Computed values

Calculations on Ag2Al2TeSe3 in C2, no. 5 with r2SCAN yield a computed Kane parameter Ep for the transition across the lowest direct bandgap of 2.71 eV.